Calculated properties

| compound | space group | system | method | remark | result |
|---|---|---|---|---|---|
| Ir<sub>2</sub>GaBi | P-6m2 | - | PET-OMAD-S (machine-learned potential) | - | Voigt–Reuss–Hill shear modulus 42.58 GPa; Hill-averaged Young's modulus 116.5 GPa; elastic stiffness coefficient c<sub>11</sub> 166.8 GPa; elastic stiffness coefficient c<sub>12</sub> 132.3 GPa; elastic stiffness coefficient c<sub>13</sub> 117.2 GPa; elastic stiffness coefficient c<sub>33</sub> 288.7 GPa |
| MoC | P3m1 | -1.5% (0001) biaxial strain | PET-OMat-S (machine-learned potential) | - | strain-induced change in total energy 10.07 meV/atom; average in-plane normal stress (+ tensile, − compressive) -9.159 GPa |
| InGaAl₂S₅O | P1 | biaxially strained by +1.5% in the (001) plane | PBEsol | - | largest In–ligand distance in the first coordination shell 2.685 Å; out-of-plane strain ε<sub>⊥</sub> for the (001) orientation -0.868 % |
| Ba<sub>4</sub>ZrO<sub>6</sub> | R-3c | - | rigid-ion Morse (force field) | - | cell volume per atom 18.7 Å^3/atom |
| NbMoCN | P3m1 | - | MACE-MPA-0 (machine-learned potential) | without LO-TO splitting | highest phonon wavenumber at q = 0 (without LO–TO splitting) 555 cm-1 |
| Ag<sub>2</sub>TaNbO<sub>6</sub> | R3 | -1% (11-20) biaxial strain | PBE | - | strain-induced change in total energy 1.691 meV/atom; average in-plane normal stress (+ tensile, − compressive) -2.020 GPa |
| SnGe<sub>2</sub>C | P3m1 | - | vdW-DF | - | elastic stiffness coefficient c<sub>44</sub> -2.76 GPa |
| ordered Sn<sub>0.2</sub>Si<sub>0.3</sub>Ge<sub>0.5</sub> | I-4m2 | -1.5% (100) biaxial strain | GFN1-xTB (tight binding) | - | cell volume per atom 24.6 Å^3/atom |
| CdZn3S4 | P3m1 | +1.2% uniaxial strain along [1-100] | r2SCAN | - | harmonic mean of the directional hole effective masses 0.546 m0; strain-induced change in total energy 0.749 meV/atom; uniaxial stress (+ tensile, − compressive) 0.957 GPa |
| MgScCH | P4/mmm | - | SevenNet-l3i5 (machine-learned potential) | - | wavenumber of the lowest-lying optical phonon at the Brillouin zone centre (negative if imaginary) -59.03 cm-1 |
| GaSe | - | 2D sheet, +3% in-plane uniaxial strain perpendicular to the shortest lattice vector | PBE+SOC | - | IP 5.75 eV |
| Ba<sub>3</sub>SrTi<sub>2</sub>O<sub>8</sub> | Amm2 | - | r2SCAN | - | cell volume per atom 14.9 Å^3/atom |